{"compound": "cadmium dolomite (MgCdC2O6)", "system": "-1.5% uniaxial strain along [11-20]", "method": "DFT-PBEsol", "remark": "doubtful", "orientationally averaged effective hole mass (harmonic average) [mₑ]": 2.591}